{"formula": "orthorhombic GaAg5Ba6", "sg": "Immm, no. 71", "xc": "r2SCAN meta-GGA", "average interband ε₂ between 800 and 2500 nm": 23}
{"formula": "orthorhombic MnTa2", "sg": "Cmcm, no. 63", "xc": "r2SCAN meta-GGA", "average interband ε₂ between 800 and 2500 nm": 35}
{"formula": "trigonal Cu2LaBaSb2", "sg": "P-3m1, no. 164", "xc": "r²SCAN+rVV10", "average interband ε₂ between 800 and 2500 nm": 5.2}
{"formula": "Ba2In2Sb2P", "sg": "P-1", "xc": "r²SCAN+rVV10", "average interband ε₂ between 800 and 2500 nm": 17}
{"formula": "tetragonal InCuNb2", "sg": "P4/mmm, no. 123", "xc": "r2SCAN meta-GGA", "average interband ε₂ between 800 and 2500 nm": 26}
{"formula": "Ca2MgRh3", "sg": "P63/mmc", "xc": "r2SCAN meta-GGA", "average interband ε₂ between 800 and 2500 nm": 34}
{"formula": "Ti2IrPt", "sg": "P4/mmm", "xc": "r2SCAN meta-GGA", "average interband ε₂ between 800 and 2500 nm": 20}
{"formula": "hexagonal SnTiHfC", "sg": "P-6m2, no. 187", "xc": "r2SCAN meta-GGA", "average interband ε₂ between 800 and 2500 nm": 24}
{"formula": "tetragonal InAg2Mg5", "sg": "I4/mcm, no. 140", "xc": "r2SCAN meta-GGA", "average interband ε₂ between 800 and 2500 nm": 85}
{"formula": "hexagonal GaInZr4C2", "sg": "P-6m2, no. 187", "xc": "r2SCAN meta-GGA", "average interband ε₂ between 800 and 2500 nm": 21}
{"formula": "trigonal Al3Pd2Rh", "sg": "P-3m1, no. 164", "xc": "r2SCAN meta-GGA", "average interband ε₂ between 800 and 2500 nm": 13}
{"formula": "orthorhombic MnYbGe", "sg": "Pnma, no. 62", "xc": "r2SCAN meta-GGA", "average interband ε₂ between 800 and 2500 nm": 20}
{"formula": "YZnGa2", "sg": "Cmcm", "xc": "r2SCAN meta-GGA", "average interband ε₂ between 800 and 2500 nm": 33}
{"formula": "hexagonal Ga3CuY3Si2", "sg": "P-62m, no. 189", "xc": "r2SCAN meta-GGA", "average interband ε₂ between 800 and 2500 nm": 32}
{"formula": "Hf2ZrAs", "sg": "Cmcm", "xc": "r2SCAN meta-GGA", "average interband ε₂ between 800 and 2500 nm": 25}
{"formula": "orthorhombic Zn2Hf2Sc", "sg": "Cmcm, no. 63", "xc": "r2SCAN meta-GGA", "average interband ε₂ between 800 and 2500 nm": 35}
{"formula": "rhombohedral Ga4Ir2RuCa", "sg": "R-3m, no. 166", "xc": "r2SCAN meta-GGA", "average interband ε₂ between 800 and 2500 nm": 21}
{"formula": "orthorhombic Ta3SiC", "sg": "Cmcm, no. 63", "xc": "r2SCAN meta-GGA", "average interband ε₂ between 800 and 2500 nm": 39}
{"formula": "tetragonal ordered Hf0.5Ti2.5Mn2", "sg": "P4/mmm, no. 123", "xc": "r2SCAN meta-GGA", "average interband ε₂ between 800 and 2500 nm": 40}
{"formula": "rhombohedral Au6Pd", "sg": "R-3m, no. 166", "xc": "r2SCAN meta-GGA", "average interband ε₂ between 800 and 2500 nm": 16}
{"formula": "tetragonal CuFeTi4", "sg": "P4/mmm, no. 123", "xc": "r2SCAN meta-GGA", "average interband ε₂ between 800 and 2500 nm": 38}
{"formula": "orthorhombic PdCa2Ge3", "sg": "Fmmm, no. 69", "xc": "r2SCAN meta-GGA", "average interband ε₂ between 800 and 2500 nm": 16}
{"formula": "orthorhombic OsPr3", "sg": "Pnma, no. 62", "xc": "r2SCAN meta-GGA", "average interband ε₂ between 800 and 2500 nm": 46}
{"formula": "tetragonal GaTc2Pa", "sg": "P4/mmm, no. 123", "xc": "r2SCAN meta-GGA", "average interband ε₂ between 800 and 2500 nm": 31}